According to vdW-DF2, the (0 1 0) face of Cu13Ni2 in P-1, #2 (10.7 Å thick) has an average DOS within approximately ±0.2 eV of the Fermi level of 0.388 states/eV per atom. At the optB88-vdW level, HfYN2 in R-3m, #166 shows an average DOS within approximately ±0.2 eV of the Fermi level of 0.219 states/eV per atom and a ⟨v_F⟩ of 8.885 10⁵ m/s.